Simulation summary

formula  space group  functional  bulk modulus [GPa]
Ca5O13P3  P63/m  r²SCAN  91
SnPt2Sc2Te  P-4m2  r2SCAN+rVV10  120
BaZr5TlN  Pmmn  GGA-PBEsol  47
PtSc2  Pnma  r²SCAN  97